At the r²SCAN level, fully lithiated graphite (LiC6) shows a ⟨q_Bader⟩(Li) of 0.89 e and a ⟨q_Bader⟩(C) of -0.15 e.

According to r²SCAN, orthorhombic GaCo2Y in Pmma has a ⟨q_Bader⟩(Y) of 1.59 e, a ⟨q_Bader⟩(Co) of -0.40 e and a ⟨q_Bader⟩(Ga) of -0.79 e.